1. gaseous AlBr3(SMe2), name: tribromo(dimethyl sulfide)aluminium: ωB97X-D3(BJ) minimum center–ligand bond length r(Al–Br) 2.260 Å, longest Al(center)–Br(ligand) distance 2.271 Å, interatomic distance d(Al-S) 2.361 Å, minimum bond angle θ(Br–Al–Br) 115 degrees, θ_max(Br–Al–Br) 119 degrees, narrowest Br–Al–S angle 100 degrees